Computed values

Crystal; Space group; System; Method; Calculated smallest direct gap [eV]
KInClBr; No. 99; +2% equibiaxial strain in (100); HSE; 3.770
orthorhombic silicon diselenide; No. 72; -; PBE+D3; 1.932
LaN3O6; No. 160; -2.4% equibiaxial strain in (0001); B3LYP; 4.593
SrMgGe; No. 216; -; GGA-PBEsol; 0.856